Simulation summary

Cu2O (space group Pn-3m), Zn on Cu's site next to interstitial H, charge 0, atom: Zn with 1 H at 1.62 Å and 2 O at 1.91 to 1.95 Å, part of the defect
functional: r2SCAN ΔSCF
remark: such values missed their lab check, which had only other elements; less sure, as charge may have moved towards the hole
Zn 2p core-level binding energy shift relative to substitutional Zn on the Cu site in charge state +1: -1.08 eV
Zn 2p XPS shift due to final-state effects (referenced to zinc substituting for copper in the +1 charge state): 0.23 eV

a-GaZnO (Ga:Zn = 1:5), metal with a share of the trapped electrons at interstitial H (charge -1; with two electrons trapped on metals)
functional: r2SCAN ΔSCF
remark: not checked against measurements; a learned potential made the glass; without the cell's charged background, about 0.2 eV higher per unit of positive charge; most sites may ionize in a larger cell; most sites include a lasting rearrangement of the glass; most sites are probably less stable than at charge +1
average Zn 2p binding energy shift for 42 sites occupied by Zn, with respect to the Zn average in the defect-free film: -0.13 eV
minimum Zn 2p core-level shift (CLS) across 42 Zn sites, referenced to the mean Zn binding energy in the defect-free film: -0.86 eV
Zn 2p core-level binding energy shift relative to the Zn average in the defect-free film (maximum over 42 sites where the atom is Zn): 0.62 eV
mean shift in Zn 2p core-electron binding energy (ΔCEBE) across the 9 sites whose first coordination shell is 2 O, measured from the Zn average in the defect-free film: 0.05 eV
mean shift in Zn 2p core-electron binding energy (ΔCEBE) across the 33 sites whose first coordination shell is 3 O, measured from the Zn average in the defect-free film: -0.18 eV

a-GaZnO (Ga:Zn = 1:2), Zn atom (neighbours O at 1.90, 1.95, 2.01 and 2.11 Å; nearest metal Zn at 3.18 Å; 3.47 Å from the defect) at interstitial H (charge +1; as a hydroxyl; nearest metals Ga at 2.5 Å, Zn at 2.5 Å, Zn at 2.8 Å, Ga at 3.0 Å and Zn at 3.3 Å)
functional: r2SCAN ΔSCF
remark: not checked against measurements; a learned potential made the glass; includes a lasting rearrangement of the glass; without the cell's charged background, about 0.2 eV higher per unit of positive charge
Zn 2p core-level binding energy shift relative to the Zn average in the defect-free film: -0.16 eV

amorphous oxide with a metal composition of In:Ga:Zn = 3:2:1, metal atom (of those within 4 Å) whose 1s level changes most at an O vacancy (charge +2)
functional: HSE06 ΔSCF on r2SCAN geometries
remark: not checked against measurements; a learned potential made the glass; without the cell's charged background, about 0.2 eV higher per unit of positive charge; most sites include a lasting rearrangement of the glass
average Zn 2p binding energy shift for 9 sites occupied by Zn, with respect to the Zn average in the defect-free film: 0.57 eV
minimum Zn 2p core-level shift (CLS) across 9 Zn sites, referenced to the mean Zn binding energy in the defect-free film: -0.01 eV
Zn 2p core-level binding energy shift relative to the Zn average in the defect-free film (maximum over 9 sites where the atom is Zn): 1.40 eV
mean shift in Zn 2p core-electron binding energy (ΔCEBE) across the 4 sites whose first coordination shell is 3 O, measured from the Zn average in the defect-free film: 0.82 eV
mean shift in Zn 2p core-electron binding energy (ΔCEBE) across the 4 sites whose first coordination shell is 4 O, measured from the Zn average in the defect-free film: 0.44 eV

amorphous oxide with a metal composition of In:Ga:Zn = 2:1:3, nearest metal to an H on metal at an O vacancy holding two H (charge 0)
functional: r2SCAN ΔSCF
remark: not checked against measurements; a learned potential made the glass
average Zn 2p binding energy shift for 6 sites occupied by Zn, with respect to the Zn average in the defect-free film: 0.27 eV
minimum Zn 2p core-level shift (CLS) across 6 Zn sites, referenced to the mean Zn binding energy in the defect-free film: -0.16 eV
Zn 2p core-level binding energy shift relative to the Zn average in the defect-free film (maximum over 6 sites where the atom is Zn): 1.02 eV
Zn 2p XPS BE shift variability between sites where the probed atom is Zn (1 SD, n = 6): 0.48 eV

amorphous oxide with a metal composition of In:Ga:Zn = 1:3:6, Zn atom (with a share of the trapped electrons; neighbours O at 1.91 and 1.91 Å; nearest metal Ga at 2.45 Å; 1.52 Å from the defect) at an O vacancy (charge 0; the missing O was bonded to 1 Ga and 3 Zn; nearest metals Zn at 1.5 Å, Ga at 1.6 Å, Zn at 2.0 Å, Zn at 2.7 Å and Zn at 3.5 Å)
functional: LAK ΔSCF on r2SCAN geometries
remark: not checked against measurements; a learned potential made the glass
Zn 2p core-level binding energy shift relative to the Zn average in the defect-free film: 0.15 eV

amorphous oxide with a metal composition of In:Ga:Zn = 2:3:1, Zn atom (neighbours O at 1.96, 2.03, 2.03 and 2.09 Å; nearest metal Zn at 2.71 Å; 3.99 Å from the defect) at an O vacancy (charge +2; the missing O was bonded to 1 In and 2 Ga; nearest metals In at 2.0 Å, Ga at 2.3 Å, Ga at 2.5 Å, Ga at 3.5 Å and Ga at 3.7 Å)
functional: HSE06 ΔSCF on r2SCAN geometries
remark: not checked against measurements; a learned potential made the glass; includes a lasting rearrangement of the glass; without the cell's charged background, about 0.2 eV higher per unit of positive charge
Zn 2p core-level binding energy shift relative to the Zn average in the defect-free film: 0.96 eV

a-SiO2 on a-InGaZnO4, Zn atom (bonded to 4 O at 1.92 to 2.21 Å; 2.6 Å from the defect's centre; 6.2 Å into the amorphous InGaZnO4 from the interface) at an O vacancy with added F (charge +1; 6.4 Å into the amorphous InGaZnO4 from the interface) in a stack
functional: r2SCAN ΔSCF on HSE06 geometries
remark: atoms' shifts narrowly missed their lab check; one small model of the interface
Zn 2p chemical shift relative to the same atom in the absence of the defect: 0.65 eV

amorphous oxide with a metal composition of In:Ga:Zn = 4:1:1, metal atom (of those within 4 Å) whose 1s level changes most at an O vacancy (charge +2)
functional: r2SCAN ΔSCF
remark: not checked against measurements; a learned potential made the glass; without the cell's charged background, about 0.2 eV higher per unit of positive charge; some sites include a lasting rearrangement of the glass
average Zn 2p binding energy shift for 7 sites occupied by Zn, with respect to the Zn average in the defect-free film: 0.23 eV
minimum Zn 2p core-level shift (CLS) across 7 Zn sites, referenced to the mean Zn binding energy in the defect-free film: -0.08 eV
Zn 2p core-level binding energy shift relative to the Zn average in the defect-free film (maximum over 7 sites where the atom is Zn): 0.59 eV

sphalerite ZnSe, H-H pair (H_{i}–H_{i}), charge 0, atom: Zn with 4 Se at 2.44 to 2.46 Å, 4.6 Å from the defect
functional: r2SCAN ΔSCF
remark: such values missed their lab check, which had only other elements
Zn 2p binding energy shift with respect to the pristine bulk: -0.02 eV
initial-state contribution to the Zn 2p core-level shift relative to the perfect crystal: -0.02 eV
final-state relaxation contribution to the Zn 2p BE shift from the perfect-lattice value: 0.00 eV

a-InZnO (In:Zn = 1:3), Zn atom (neighbours O at 1.97, 1.99, 2.00 and 2.00 Å; nearest metal Zn at 2.75 Å), undefected host, quenched structure no. 6
functional: r2SCAN ΔSCF
remark: not checked against measurements; a learned potential made the glass
Zn 2p core-level binding energy shift relative to the Zn average in the defect-free film: -0.29 eV

amorphous Ga-Zn oxide (Ga:Zn = 5:1), Zn atom (neighbours O at 1.93, 2.00, 2.03 and 2.07 Å; nearest metal Ga at 2.83 Å), defect-free, quenched sample 4
functional: r2SCAN ΔSCF
remark: not checked against measurements; a learned potential made the glass
Zn 2p core-level binding energy shift relative to the Zn average in the defect-free film: 0.11 eV

zinc blende ZnS, N-for-S substitution (NS), charge -1, atom: Zn with 1 N at 1.95 Å and 3 S at 2.42 Å, 2.0 Å from the defect
functional: PBEsol ΔSCF on r2SCAN geometries
remark: such values missed their lab check, which had only other elements
Zn 2p binding energy shift with respect to the pristine bulk: -0.82 eV

a-InZnO (In:Zn = 1:2), Zn atom (neighbours O at 1.83, 1.83 and 2.00 Å; nearest metal Zn at 2.98 Å; 2.14 Å from the defect) at an O vacancy (charge +2; the missing O was bonded to 1 In and 3 Zn; nearest metals Zn at 2.1 Å, Zn at 2.3 Å, In at 2.6 Å, Zn at 2.9 Å and Zn at 2.9 Å)
functional: HSE06 ΔSCF on r2SCAN geometries
remark: not checked against measurements; a learned potential made the glass; without the cell's charged background, about 0.2 eV higher per unit of positive charge
Zn 2p core-level binding energy shift relative to the Zn average in the defect-free film: 0.90 eV

a-GaZnO (Ga:Zn = 1:1), Zn atom (neighbours O at 1.94, 1.97 and 2.03 Å; H at 1.72 Å; nearest metal Ga at 2.76 Å; 1.72 Å from the defect) at an O vacancy holding one H (charge +1; as H on metal; the missing O was bonded to 1 Ga and 3 Zn; nearest metals Zn at 1.9 Å, Zn at 1.9 Å, Ga at 2.0 Å, Zn at 2.4 Å and Zn at 3.7 Å)
functional: r2SCAN ΔSCF
remark: not checked against measurements; a learned potential made the glass; without the cell's charged background, about 0.2 eV higher per unit of positive charge
Zn 2p core-level binding energy shift relative to the Zn average in the defect-free film: 0.68 eV

amorphous InGaZnO4 of low density (5.24 g/cm³), Zn atom (neighbours O at 1.94, 2.05 and 2.09 Å; H at 1.54 Å; nearest metal Ga at 2.70 Å; 1.54 Å from the defect) at an O vacancy with one H 2.5 Å away (charge -1; as H on metal; the missing O was bonded to 2 In and 2 Zn; the metals nearest to the vacant site are In at 1.7 Å, Zn at 1.8 Å, In at 2.1 Å, Zn at 2.3 Å and Ga at 3.4 Å)
functional: LAK ΔSCF on r2SCAN geometries
remark: not checked against measurements; a learned potential made the glass; it may ionize in a larger cell; metals trap two of the electrons, and in HSE06 such forms are almost never as stable as charge +1; without the cell's charged background, about 0.2 eV higher per unit of positive charge
Zn 2p core-level binding energy shift relative to the Zn average in the defect-free film: -0.59 eV